GeO₄Si in P2, -1.5% uniaxial strain along [001] / mBJ / electron band mass: 0.63 mₑ